First-principles data

When Li3TaO4 in P2/c is calculated with r2SCAN, the shear modulus is 62 GPa and the modulus of elasticity is 153 GPa.
We ran r2SCAN on monoclinic Be$_2$Sn$_2$As$_3$P in C2, No. 5 and found that its shear modulus is 49 GPa and its modulus of elasticity is 119 GPa.
When monoclinic Cs$_3$NiO$_3$ in P2$_1$/c, No. 14 is calculated with r2SCAN+U, the shear modulus is 11 GPa and the modulus of elasticity is 30 GPa.
When YSiS in P4/nmm is calculated with r2SCAN, the shear modulus is 59 GPa and the modulus of elasticity is 146 GPa.
When Be6B2S in Immm is calculated with r2SCAN, the shear modulus is 131 GPa and the modulus of elasticity is 292 GPa.
We ran r2SCAN+U+rVV10 on orthorhombic CaCuO$_2$ in Cmcm, No. 63 and found that its shear modulus is 53 GPa and its modulus of elasticity is 138 GPa.
We ran r2SCAN on Cs2PbGe in R3 and found that its shear modulus is 4 GPa and its modulus of elasticity is 12 GPa.
We ran r2SCAN+U on tetragonal Sr$_2$TiVO$_6$ in I4/mmm, No. 139 and found that its shear modulus is 104 GPa and its modulus of elasticity is 263 GPa.
When Sc4N3 in C2/c is calculated with r2SCAN, the shear modulus is 119 GPa and the modulus of elasticity is 285 GPa.
We ran r2SCAN on rhombohedral ScZrC$_2$ in R$\bar{3}$m, No. 166 and found that its shear modulus is 121 GPa and its modulus of elasticity is 299 GPa.
We ran r2SCAN on orthorhombic Ti$_2$GeO$_6$ in Pbcn, No. 60 and found that its shear modulus is 110 GPa and its modulus of elasticity is 286 GPa.
When cubic perovskite SrTaO$_3$ is calculated with r2SCAN, the shear modulus is 88 GPa and the modulus of elasticity is 231 GPa.
We ran r2SCAN+rVV10 on tetragonal Rb$_2$Li$_2$HgCdS$_4$ in P$\bar{4}$m2, No. 115 and found that its shear modulus is 16 GPa and its modulus of elasticity is 41 GPa.
When orthorhombic NaCd$_2$AlTe$_4$ in Pmn2$_1$, No. 31 is calculated with r2SCAN+rVV10, the shear modulus is 10 GPa and the modulus of elasticity is 27 GPa.
In the lab, TiSi2 (Fddd) shows a shear modulus of 115 GPa and a Young's modulus of 260 GPa. When C54-titanium disilicide is calculated with r2SCAN, the shear modulus is 123 GPa and the modulus of elasticity is 290 GPa.
We ran r2SCAN on rhombohedral Ti$_3$VMoC$_5$ in R3m, No. 160 and found that its shear modulus is 215 GPa and its modulus of elasticity is 518 GPa.
In experiments on Fe3Al (DO3, Fm-3m), the Young's modulus is 140 GPa (nominal Fe3Al, alloy listed with about 2.5 wt% Cr and 1 wt% Nb). When tetragonal triiron aluminide in I4/mmm, No. 139 is calculated with r2SCAN, the shear modulus is 50 GPa and the modulus of elasticity is 135 GPa.
When rhombohedral K$_2$NaP in R3m, No. 160 is calculated with r2SCAN, the shear modulus is 10 GPa and the modulus of elasticity is 23 GPa.
We ran r2SCAN on monoclinic Li$_4$LuSc$_3$C$_2$O$_4$ in C2/m, No. 12 and found that its shear modulus is 102 GPa and its modulus of elasticity is 244 GPa.
When trigonal BeGaAsTe in P3m1, No. 156 is calculated with r2SCAN+rVV10, the shear modulus is 44 GPa and the modulus of elasticity is 109 GPa.
When BaZn3S4 in I-42m is calculated with r2SCAN, the shear modulus is 17 GPa and the modulus of elasticity is 47 GPa.
When orthorhombic InTe$_3$ in Cmcm, No. 63 is calculated with r2SCAN+rVV10, the shear modulus is 15 GPa and the modulus of elasticity is 39 GPa.
When tetragonal dysprosium sulfide fluoride in P4/nmm, No. 129 is calculated with r2SCAN+rVV10, the shear modulus is 67 GPa and the modulus of elasticity is 171 GPa.
When triclinic Gd$_5$Sc$_3$O$_{12}$ in P$\bar{1}$, No. 2 is calculated with r2SCAN, the shear modulus is 77 GPa and the modulus of elasticity is 201 GPa.